triclinic C$_{4}$H$_{5}$N$_{3}$Se$_{5}$ in No. 2
functional: HSE06+D3(BJ)
remark: doubtful: it includes the strain energy of another functional's geometry
formation energy: 0.19 eV/atom

rhombohedral PdSrCl$_{6}$ in No. 166
functional: DFT-PBEsol
formation energy: -1.21 eV/atom

monoclinic GaIn$_{3}$S$_{4}$Te$_{2}$ in No. 8
functional: DFT (LDA)
remark: doubtful: it includes the strain energy of another functional's geometry
formation energy: -0.48 eV/atom

C8H6N2O2Te4 in P-1
functional: r2SCAN+D3(BJ)-ATM
formation energy: 0.00 eV/atom

orthorhombic Zn$_{5}$STe$_{4}$ in No. 44
functional: DFT-PBEsol
formation energy: -0.46 eV/atom

Mg3CdHf4Co6 in Pm
functional: DFT-r2SCAN
formation energy: 0.07 eV/atom

W2Ir3Co3 in P-6m2
functional: mBEEF
remark: doubtful: it includes the strain energy of another functional's geometry
formation energy: -0.21 eV/atom

orthorhombic GaZnLa in No. 74
functional: DFT-HSE06
remark: doubtful: it includes the strain energy of another functional's geometry
formation energy: -0.54 eV/atom